DFT results

formula  space group  system  functional  d_min(O-Co) [angstrom]
Co  Fm-3m  Mn-O pair (Mn on Co's site and interstitial O), 108-site supercell, 1.84 Å apart, sharing 3 host neighbours, O beside 3 Co  r²SCAN  1.80